Computed values

| compound | symmetry | theory | remark | ΔH_mix relative to TaNbN2 (P-6m2) and TaNbC2 (P-6m2) [meV per atom] |
|---|---|---|---|---|
| TaNbCN | P3m1 | PET-OMat-S (machine-learned potential) | doubtful: the cell and its end members may not have kept one structure | -32.19 |